DFT results

Calculations on heavily doped ZnSe (F-43m) with 1.56% substitution of Se by N ([N] = 3.4×10²⁰ cm⁻³) (non-SOC calculation, ordered array of neutral impurities, host at its undoped r2SCAN lattice constants) with TASK on r2SCAN geometries (remark: the same calculation in HSE06 missed its lab check) yield a shift of the absorption onset to higher energy on adding as many holes to the rigid bands of the undoped host of 0.172 eV, a Drude effective mass for an equal density of holes in the rigid bands of the undoped host of 0.680 mₑ and an unscreened plasma frequency ħω_p (rigid-band model of the undoped host, same hole density) of 0.834 eV.
With ωB97M-V/SMD//B3LYP-D4, we obtain for the Si(NHSiH3)F2-NHSiH3 + 2 HF reaction in water (Si–N cleavage, silicon nitride cluster model) (associative reaction path, 1 M etchant as a preformed complex, 3 added explicit waters) (remark: this method missed its lab check) a G(TS5) − G(separated reactants) at 25 °C for the step with 2 H transfers of -37.9 kJ/mol, a free energy of intermediate 5 (adduct) at 25 °C with respect to the separated reactants of -62.6 kJ/mol, a free energy of the sixth transition state (Si-N bond breaking) relative to the isolated reactants at 25 °C of -19.5 kJ/mol and a ΔGPC relative to isolated reactants (T = 25 °C) of -89.4 kJ/mol.